r²SCAN+rVV10 run on hydroxyl-covered (0001) facet of hexagonal-phase La2O3 (10.0 OH/nm²), band of the O-H stretch of OH bonded to three La (the higher in wavenumber of 2 such; one mode per cell) at the reacting site before the step O-H* + O-HfCl3* → (O)2HfCl2* + HCl (earlier: HfCl4 binds at O-H and loses Cl as HCl), in-plane cell area of 1.2 nm² (remark: such values missed their lab check in r2SCAN+rVV10; one of several forms of this termination) finished: harmonic vibrational frequency = 3802 cm^-1, anharmonicity-corrected wavenumber (Morse model) = 3615 cm^-1, harmonic band position after H → D exchange = 2768 cm^-1
DFT (PBEsol) run on hydroxylated monoclinic HfO2(-111), with 2.3 terminal OH and 2.3 bridging OH per nm², band of the bend of OH bonded to Hf (one mode per cell) at the reacting site before the step O-H* + SiH3(NSi2H6) → O-SiH3* + disilazane, 1.3 nm² cell (remark: such values missed their lab check in r2SCAN+rVV10) finished: harmonic vibrational frequency = 689 cm^-1
DFT (r2SCAN) run on zinc-blende SiGe, boron–vacancy complex (BGe–VSi), an ordered alloy, charge +1, C3v symmetry, local vibrational mode: the 2nd highest of 4, mostly of atoms other than the defect's B, degenerate, in a phonon gap (remark: its lab check passed, but had no case like this) finished: harmonic frequency = 329 cm^-1, harmonic frequency calculated in the 64-atom host supercell with one k-point = 330 cm^-1
HSE06 at r²SCAN's lattice run on 4H-SiC, magnesium–vacancy complex (MgSi–VC), 4H polytype, charge 0, Cs symmetry, local vibrational mode: the 3rd highest of 3, mostly of atoms other than the defect's Mg, in a phonon gap (remark: its lab check passed, but had no case like this) finished: harmonic frequency = 686 cm^-1
r²SCAN+rVV10 run on α-cristobalite SiO2(101) with 4.9 single silanols per nm², band of the Si-O stretch of OH bonded to Si (one mode per cell) at the reacting site after the step B-O-H* + Hf(NMe2)4 → B-O-Hf(NMe2)3* + HNMe2 (earlier: BCl3 binds at O-H and loses Cl as HCl, then H2O replaces the grafted group's Cl with OH, releasing HCl (twice)), 1.6 nm² cell (remark: such values missed their lab check in r2SCAN+rVV10; the product may have lower forms) finished: harmonic vibrational frequency = 977 cm^-1, harmonic band position after H → D exchange = 977 cm^-1
DFT (PBEsol) run on hydroxylated tetragonal SrTiO3(001), SrO-ended, with 3.3 OH that bridge two Sr and 3.3 lattice OH per nm², band of the bend of OH bonded to two Sr (mixed with the Ti-O stretch of OH bonded to two Sr and Ti; skeletal bend at OH bonded to two Sr and Ti; 5 modes per cell), in-plane cell area of 1.2 nm² (remark: such values missed their lab check in r2SCAN+rVV10; the real surface's full reconstruction is left out) finished: harmonic vibrational frequency (intensity-weighted average) = 471 cm^-1
DFT (r2SCAN) run on tungstenite (WS2) [P63/mmc, No. 194], carbon–vacancy complex (CS–VW), 2H polytype, at the measured lattice, charge 0, C1 symmetry, local vibrational mode: the 2nd highest of 6, mainly a stretch of S-C finished: harmonic frequency = 767 cm^-1, harmonic LVM frequency (defect carbon as ¹³C instead of ¹²C) = 742 cm^-1, harmonic frequency with ³⁴S substituted for ³²S at a site 1.79 Å from the defect's C = 764 cm^-1
r²SCAN+rVV10 run on bare Si(001) slab with the (2×1) reconstruction, band of the wag of AsH2 bonded to Si (mixed with the antisymmetric Si-C stretch of CH bonded to three Si; skeletal bend at CH bonded to three Si; one mode per cell) at the reacting site after the step AsH3(g) → AsH2* + H* (at the two atoms of one dimer (bare Si and bare C)), in-plane cell area of 2.4 nm² (remark: the product may have lower forms; less sure, as it couples to atoms that were held) finished: harmonic vibrational frequency = 580 cm^-1
DFT (r2SCAN) run on cubic In2O3, tungsten–oxygen complex (W_In–O_i), charge +3, C1 symmetry, further mode above the host's phonon bands: the 3rd highest of 3, largest on an O with 4 In as neighbours finished: harmonic frequency = 642 cm^-1
DFT (PBEsol) run on amorphous InGaZnO4 with 6.9 OH per nm², band of the umbrella of SiH3 bonded to O (mixed with the antisymmetric deformation of SiH3 bonded to O; one mode per cell) at the reacting site before the step O-H* + O-SiH3* → (O)2SiH2* + H2 (earlier: SiH3(NiPr2) binds at O-H and loses NiPr2 as HNiPr2), 1.2 nm² cell (remark: such values missed their lab check in r2SCAN+rVV10; one small patch, and a learned potential made the glass) finished: harmonic vibrational frequency = 926 cm^-1
DFT (PBEsol) run on β-Si3N4(0001) with 6.0 NH2 and 6.0 NH per nm², band of the antisymmetric N-C stretch of CH3 bonded to N (one mode per cell) at the reacting site after the step N-H* + SiMe3(NMe2) → N-SiMe2(NMe2)* + CH4, 1.5 nm² cell (remark: such values missed their lab check in r2SCAN+rVV10; the product may have lower forms) finished: harmonic vibrational frequency = 1192 cm^-1
DFT (r2SCAN) run on HfZrO4 (hafnium zirconium oxide) [Pc, No. 7], silicon atom occupying a hafnium lattice site (SiHf), polar orthorhombic phase, Hf and Zr in alternate (001) planes, charge -1, C1 symmetry, local vibrational mode: the only one, mainly a stretch of O-Si (remark: its lab check passed, but had no case like this) finished: harmonic frequency = 834 cm^-1, harmonic frequency with the defect's ²⁸Si replaced by ³⁰Si = 828 cm^-1, harmonic wavenumber after ¹⁶O → ¹⁸O isotopic substitution of one oxygen atom 1.67 Å from the defect's silicon = 806 cm^-1
HSE06 at r²SCAN's lattice run on cuprite Cu2O, interstitial hydrogen (H_i), charge +1, Cs symmetry, local vibrational mode: the 3rd highest of 6 found about its light atoms, a bend or wag of H across its bond to O (remark: the structure may be metastable in r2SCAN) finished: harmonic frequency = 835 cm^-1
DFT (r2SCAN) run on 2H-MoS2 [P63/mmc, No. 194], carbon–vacancy complex (CS–VS), 2H polytype, at the measured lattice, charge -1, Cs but nearly C3v symmetry, local vibrational mode: the 2nd highest of 3 finished: harmonic frequency = 720 cm^-1, harmonic LVM frequency (defect carbon as ¹³C instead of ¹²C) = 693 cm^-1
DFT (PBEsol) run on 2H-WSe2 [P63/mmc, No. 194], molybdenum–phosphorus complex (MoW–PSe), 2H polytype, at the measured lattice, charge -1, Cs symmetry, local vibrational mode: the highest of 4 finished: harmonic frequency = 379 cm^-1
r²SCAN+rVV10 run on clean Rh(111) surface, band of the symmetric Rh-F stretch of F bonded to three Rh (one mode per cell) at the reacting site after the step MoF6 → MoF5* + F*, in-plane cell area of 1.0 nm² (remark: such values missed their lab check in r2SCAN+rVV10; the product may have lower forms) finished: harmonic vibrational frequency = 376 cm^-1